Computed values

At the anisotropic Eliashberg theory in PBEsol level, tetragonal ScIr$_2$Si$_2$ (I4/mmm) shows a T$_c$ (aniso. Eliashberg) of 0.2 K. According to DFT-r2SCAN, cubic CuGa (P2$_1$3) has an E$_{form}$ of -0.02 eV per atom. According to r²SCAN, of the electrons alone, at long wavelengths, HgZn(SCN)4 (I-4) has an index of refraction (n) of 1.839 and a birefringence of 0.184. At the DFT-r2SCAN level, tetragonal K$_2$Mn$_2$SbP (P4mm) (remark: or more) shows a m$_h$* along the heaviest direction of 50 m_0. According to DFT-r2SCAN, trigonal CsAg$_2$HS$_2$ (P3m1) has an E$_{form}$ of -0.42 eV per atom. According to Boltzmann equation in PET-MAD (on a structure that the potential relaxed and DFT didn't), orthorhombic K$_4$ZnBeO$_4$ (I222) (temperature: 300) has a mean lattice thermal conductivity κ$_L$ at 300 K (BTE, machine learning potential) of 1.50 W m-1 K-1, a lattice thermal conductivity along the most conductive direction at 300 K from the Boltzmann transport equation with a machine-learned potential of 2.10 W m-1 K-1, a LTC in the most thermally resistive direction at 300 K from the phonon Boltzmann equation with MLIP force constants of 0.90 W m-1 K-1, a ratio of maximum to minimum directional lattice thermal conductivity at 300 K from the Boltzmann transport equation with a machine learning interatomic potential of 2.48, an isotopically pure mean κ$_L$ at 300 K (MLIP, BTE) of 1.50 W m-1 K-1 and an average phonon linewidth-to-frequency ratio at 300 K from the Boltzmann transport equation with a machine-learned interatomic potential of 5.4 %. According to r²SCAN+rVV10, rhombohedral TlLaS$_2$ (R$\bar{3}$m) has a minimum optical phonon frequency at q = 0 of 45 cm⁻¹, a maximum phonon frequency ω$_{max}$ at Γ (with NAC) of 277 cm⁻¹, a frequency of the softest polar mode of 45 cm⁻¹ and a birefringence Δn at zero frequency of 0.69. According to DFT-PBEsol, tetragonal SrGa$_8$ (I4/mmm) (wavelength: 800, thickness: 10) has a minimum plasma frequency over polarization directions of 4.41 eV, an intermediate-to-maximum principal plasma frequency ratio of 1, a spectral reflectance at 800 nm of 79 %, a Q$_{LSP}$ (−ε′/ε″) at 800 nm of 0.61, a CIELAB lightness of 91 and a colour coordinate a* of 0.00.